First-principles data

Formula  System  Method  Remark  Result
InGaZnO4 (amorphous, low density, 5.24 g/cm³)  Ga atom (neighbours O at 1.82, 1.85 and 1.87 Å; nearest metal Zn at 2.81 Å; 1.49 Å from the defect) with the most spin in its sphere at an O vacancy (charge +1; the missing O was bonded to 1 In, 1 Ga and 1 Zn; nearest metals Ga at 1.5 Å, Zn at 2.0 Å, In at 2.4 Å, Zn at 3.0 Å and In at 3.6 Å)  LAK on r²SCAN geometries  a learned potential made the glass; this form is never the stable one in HSE06  spin-up minus spin-down s-electron count in the atomic PAW sphere 0.081 electrons; spin-up minus spin-down p occupancy of the atom's PAW sphere 0.096 electrons; d-projected spin population within the atomic PAW sphere 0.010 electrons
amorphous Ga2O3  O atom (neighbours Ga at 1.88 Å (which has 3 O), Ga at 1.90 Å (4 O), Ga at 1.92 Å (5 O); 2.95 Å from the defect) at an O vacancy (charge +1; the missing O was bonded to 4 Ga; nearest metals Ga at 1.8 Å, Ga at 2.2 Å, Ga at 2.2 Å, Ga at 2.3 Å and Ga at 3.4 Å)  LAK on r²SCAN geometries  a learned potential made the glass; this form is never the stable one in HSE06  spin-up minus spin-down s-electron count in the atomic PAW sphere 0.005 electrons; spin-up minus spin-down p occupancy of the atom's PAW sphere 0.048 electrons
amorphous Ga-Zn-O with Ga:Zn = 1:2  Ga atom (neighbours O at 1.83, 1.90 and 1.93 Å; nearest metal Ga at 2.73 Å; 1.97 Å from the defect) with the most spin in its sphere at an O vacancy (charge +1; the missing O was bonded to 1 Ga and 3 Zn; nearest metals Ga at 2.0 Å, Zn at 2.2 Å, Zn at 2.3 Å, Zn at 2.7 Å and Zn at 3.3 Å)  DFT (r2SCAN)  a learned potential made the glass; this form is never the stable one in HSE06  spin-up minus spin-down s-electron count in the atomic PAW sphere 0.116 electrons; spin-up minus spin-down p occupancy of the atom's PAW sphere 0.101 electrons; d-projected spin population within the atomic PAW sphere 0.006 electrons
amorphous In-Zn-O with In:Zn = 1:2  Zn atom (neighbours O at 1.90, 1.92 and 1.95 Å; H at 1.78 Å; nearest metal Zn at 2.76 Å; 1.78 Å from the defect) at interstitial H (charge 0; as H on metal; nearest metals Zn at 1.7 Å, Zn at 1.8 Å, In at 2.8 Å, Zn at 2.9 Å and Zn at 3.3 Å)  DFT (r2SCAN)  a learned potential made the glass; the structure isn't a minimum in HSE06; this form is never the stable one in HSE06  spin-up minus spin-down s-electron count in the atomic PAW sphere -0.006 electrons; spin-up minus spin-down p occupancy of the atom's PAW sphere 0.009 electrons; d-projected spin population within the atomic PAW sphere 0.046 electrons
amorphous In-Zn-O with In:Zn = 1:3  In atom (neighbours O at 2.10, 2.10, 2.12, 2.21 and 2.27 Å; nearest metal Zn at 3.26 Å; 2.6 Å from the defect) at an O vacancy (charge +1; the missing O was bonded to 2 In and 2 Zn; nearest metals In at 1.8 Å, Zn at 2.3 Å, In at 2.6 Å, Zn at 3.2 Å and Zn at 3.3 Å)  HSE06 on r²SCAN geometries  a learned potential made the glass; it may ionize in a larger cell; this form is never the stable one in HSE06  spin-up minus spin-down s-electron count in the atomic PAW sphere 0.004 electrons; spin-up minus spin-down p occupancy of the atom's PAW sphere 0.003 electrons; d-projected spin population within the atomic PAW sphere 0.004 electrons
In-Ga-Zn oxide (amorphous, 1:2:1 metal atomic ratio)  O atom (neighbours Zn at 2.10 Å (which has 4 O), In at 2.13 Å (6 O), In at 2.17 Å (4 O), In at 2.18 Å (6 O); 3.39 Å from the defect) at an O vacancy (charge +1; the missing O was bonded to 1 In and 2 Zn; nearest metals Zn at 1.8 Å, In at 1.8 Å, Zn at 1.9 Å, Ga at 3.5 Å and Ga at 3.7 Å)  LAK on r²SCAN geometries  a learned potential made the glass; this form is never the stable one in HSE06  spin-up minus spin-down s-electron count in the atomic PAW sphere 0.007 electrons; spin-up minus spin-down p occupancy of the atom's PAW sphere 0.059 electrons
amorphous Ga-Zn-O with Ga:Zn = 2:1  Ga atom (neighbours O at 1.82, 1.84 and 1.93 Å; H at 1.60 Å; nearest metal Ga at 2.71 Å; 1.6 Å from the defect) at an O vacancy holding one H (charge 0; as H on metal; the missing O was bonded to 3 Ga; nearest metals Ga at 1.6 Å, Ga at 2.1 Å, Ga at 2.1 Å, Zn at 3.4 Å and Ga at 3.5 Å)  LAK on r²SCAN geometries  a learned potential made the glass; this form is never the stable one in HSE06  spin-up minus spin-down s-electron count in the atomic PAW sphere 0.040 electrons; spin-up minus spin-down p occupancy of the atom's PAW sphere 0.043 electrons; d-projected spin population within the atomic PAW sphere 0.003 electrons
amorphous In-Zn oxide (In:Zn = 2:1)  In atom (neighbours O at 2.10, 2.11, 2.21, 2.25 and 2.35 Å; nearest metal Zn at 3.09 Å; 2.03 Å from the defect) at an O vacancy holding one H (charge 0; as H on metal; the missing O was bonded to 3 In; nearest metals In at 2.0 Å, In at 2.0 Å, In at 2.7 Å, In at 3.4 Å and In at 3.5 Å)  DFT (r2SCAN)  a learned potential made the glass; it may ionize in a larger cell; this form is never the stable one in HSE06  spin-up minus spin-down s-electron count in the atomic PAW sphere 0.024 electrons; spin-up minus spin-down p occupancy of the atom's PAW sphere 0.020 electrons; d-projected spin population within the atomic PAW sphere 0.007 electrons
In-Ga-Zn oxide (amorphous, 1:4:1 metal atomic ratio)  H atom (neighbours Zn at 2.04 Å (which has 5 O), Ga at 2.14 Å (5 O); nearest O at 2.18 and 2.36 Å) with the most spin in its sphere at interstitial H (charge 0; as H on metal; nearest metals Zn at 2.0 Å, Ga at 2.1 Å, Ga at 2.6 Å, Ga at 2.9 Å and Ga at 3.2 Å)  DFT (r2SCAN)  a learned potential made the glass; this form is never the stable one in HSE06  spin-up minus spin-down s-electron count in the atomic PAW sphere 0.297 electrons
In-Ga-Zn oxide (amorphous, 3:1:2 metal atomic ratio)  In atom (neighbours O at 2.03, 2.04, 2.08, 2.24 and 2.30 Å; nearest metal Zn at 3.01 Å; 5.35 Å from the defect) at an O vacancy (charge +1; the missing O was bonded to 1 In, 1 Ga and 2 Zn; nearest metals Ga at 1.9 Å, Zn at 2.0 Å, Zn at 2.4 Å, In at 2.6 Å and In at 3.4 Å)  DFT (r2SCAN)  a learned potential made the glass; this form is never the stable one in HSE06  spin-up minus spin-down s-electron count in the atomic PAW sphere 0.002 electrons; spin-up minus spin-down p occupancy of the atom's PAW sphere 0.001 electrons; d-projected spin population within the atomic PAW sphere 0.000 electrons
amorphous Ga-Zn-O with Ga:Zn = 5:1  H atom (neighbours Ga at 1.62 Å (which has 3 O), Zn at 1.79 Å (3 O); nearest O at 2.58 and 2.61 Å) at an O vacancy holding one H (charge 0; as H on metal; the missing O was bonded to 2 Ga and 1 Zn; nearest metals Ga at 1.8 Å, Ga at 2.0 Å, Zn at 2.4 Å, Ga at 3.1 Å and Ga at 3.1 Å)  LAK on r²SCAN geometries  a learned potential made the glass; this form is never the stable one in HSE06  spin-up minus spin-down s-electron count in the atomic PAW sphere 0.002 electrons
In-Ga-Zn oxide (amorphous, 2:1:1 metal atomic ratio)  In atom (neighbours O at 2.06, 2.15, 2.20, 2.22 and 2.52 Å; nearest metal Ga at 3.04 Å; 1.91 Å from the defect) with the most spin in its sphere at an O vacancy (charge +1; the missing O was bonded to 3 In and 1 Ga; nearest metals In at 1.9 Å, Ga at 2.2 Å, In at 2.7 Å, In at 3.4 Å and In at 3.6 Å)  HSE06 on r²SCAN geometries  a learned potential made the glass; this form is never the stable one in HSE06  spin-up minus spin-down s-electron count in the atomic PAW sphere 0.077 electrons; spin-up minus spin-down p occupancy of the atom's PAW sphere 0.057 electrons; d-projected spin population within the atomic PAW sphere 0.016 electrons
In-Ga-Zn oxide (amorphous, 1:3:6 metal atomic ratio)  In atom (neighbours O at 2.09, 2.13, 2.14, 2.23 and 2.26 Å; nearest metal Zn at 3.26 Å; 2.48 Å from the defect) at an O vacancy (charge +1; the missing O was bonded to 1 In, 2 Ga and 1 Zn; nearest metals Ga at 1.7 Å, Zn at 1.9 Å, In at 2.5 Å, Ga at 2.7 Å and Ga at 3.0 Å)  DFT (r2SCAN)  a learned potential made the glass; it may ionize in a larger cell; this form is never the stable one in HSE06  spin-up minus spin-down s-electron count in the atomic PAW sphere 0.015 electrons; spin-up minus spin-down p occupancy of the atom's PAW sphere 0.001 electrons; d-projected spin population within the atomic PAW sphere 0.002 electrons
amorphous In-Ga-O with In:Ga = 1:1  Ga atom (neighbours O at 1.83, 1.84 and 1.86 Å; nearest metal Ga at 3.09 Å; 1.74 Å from the defect) at an O vacancy (charge +1; the missing O was bonded to 1 In and 2 Ga; nearest metals Ga at 1.7 Å, In at 1.9 Å, Ga at 2.5 Å, Ga at 3.3 Å and In at 3.4 Å)  HSE06 on r²SCAN geometries  a learned potential made the glass; this form is never the stable one in HSE06  spin-up minus spin-down s-electron count in the atomic PAW sphere 0.043 electrons; spin-up minus spin-down p occupancy of the atom's PAW sphere 0.076 electrons; d-projected spin population within the atomic PAW sphere 0.013 electrons
In-Ga-Zn oxide (amorphous, 3:1:1 metal atomic ratio)  In atom (neighbours O at 2.05, 2.11, 2.14, 2.15 and 2.38 Å; nearest metal In at 3.25 Å; 5.52 Å from the defect) at an O vacancy (charge +1; the missing O was bonded to 4 In; nearest metals In at 2.2 Å, In at 2.2 Å, In at 2.3 Å, In at 2.3 Å and Ga at 3.8 Å)  DFT (r2SCAN)  a learned potential made the glass; it may ionize in a larger cell; this form is never the stable one in HSE06  spin-up minus spin-down s-electron count in the atomic PAW sphere 0.003 electrons; spin-up minus spin-down p occupancy of the atom's PAW sphere 0.001 electrons; d-projected spin population within the atomic PAW sphere 0.000 electrons
amorphous In-Ga-O with In:Ga = 3:1  In atom (neighbours O at 2.10, 2.13, 2.16, 2.26, 2.27 and 2.29 Å; nearest metal In at 3.13 Å; 4.31 Å from the defect) at an O vacancy (charge +1; the missing O was bonded to 1 In and 2 Ga; nearest metals Ga at 1.7 Å, In at 2.1 Å, Ga at 2.1 Å, Ga at 3.2 Å and In at 3.2 Å)  DFT (r2SCAN)  a learned potential made the glass; this form is never the stable one in HSE06  spin-up minus spin-down s-electron count in the atomic PAW sphere 0.003 electrons; spin-up minus spin-down p occupancy of the atom's PAW sphere 0.002 electrons; d-projected spin population within the atomic PAW sphere 0.001 electrons
In-Ga-Zn oxide (amorphous, 1:3:2 metal atomic ratio)  In atom (neighbours O at 2.18, 2.19, 2.20, 2.21, 2.24 and 2.31 Å; nearest metal In at 3.27 Å; 4.57 Å from the defect) at an O vacancy holding two H (charge +1; as one H on metal and a hydroxyl; the missing O was bonded to 2 Ga and 2 Zn; nearest metals Zn at 1.7 Å, Ga at 1.9 Å, Ga at 2.3 Å, Zn at 2.5 Å and Ga at 3.4 Å)  LAK on r²SCAN geometries  a learned potential made the glass; it may ionize in a larger cell; this form is never the stable one in HSE06  spin-up minus spin-down s-electron count in the atomic PAW sphere 0.009 electrons; spin-up minus spin-down p occupancy of the atom's PAW sphere 0.003 electrons; d-projected spin population within the atomic PAW sphere 0.001 electrons
amorphous In-Zn-O with In:Zn = 1:1  Zn atom (neighbours O at 1.92, 1.98, 1.98 and 2.02 Å; nearest metal Zn at 3.06 Å; 4.19 Å from the defect) at interstitial H (charge 0; as H on metal; nearest metals Zn at 1.7 Å, In at 2.1 Å, In at 2.4 Å, In at 3.0 Å and In at 3.3 Å)  HSE06 on r²SCAN geometries  a learned potential made the glass; the structure isn't a minimum in HSE06; this form is never the stable one in HSE06  spin-up minus spin-down s-electron count in the atomic PAW sphere -0.002 electrons; spin-up minus spin-down p occupancy of the atom's PAW sphere 0.001 electrons; d-projected spin population within the atomic PAW sphere 0.006 electrons
amorphous In-Zn-O with In:Zn = 1:5  In atom (neighbours O at 2.10, 2.10, 2.11, 2.14 and 2.16 Å; nearest metal Zn at 2.94 Å; 4.99 Å from the defect) at an O vacancy (charge +1; the missing O was bonded to 2 In and 2 Zn; nearest metals In at 2.0 Å, Zn at 2.1 Å, In at 2.5 Å, Zn at 2.6 Å and Zn at 3.4 Å)  DFT (r2SCAN)  a learned potential made the glass; it may ionize in a larger cell; this form is never the stable one in HSE06  spin-up minus spin-down s-electron count in the atomic PAW sphere 0.005 electrons; spin-up minus spin-down p occupancy of the atom's PAW sphere 0.003 electrons; d-projected spin population within the atomic PAW sphere 0.001 electrons
In-Ga-Zn oxide (amorphous, 2:3:1 metal atomic ratio)  O atom (neighbours Ga at 1.82 Å (which has 3 O), Ga at 1.85 Å (4 O), Zn at 1.95 Å (4 O); 3.03 Å from the defect) at an O vacancy (charge +1; the missing O was bonded to 2 In and 2 Ga; nearest metals Ga at 1.9 Å, In at 2.3 Å, Ga at 2.5 Å, In at 2.8 Å and In at 3.6 Å)  DFT (r2SCAN)  a learned potential made the glass; it may ionize in a larger cell; this form is never the stable one in HSE06  spin-up minus spin-down s-electron count in the atomic PAW sphere 0.004 electrons; spin-up minus spin-down p occupancy of the atom's PAW sphere 0.036 electrons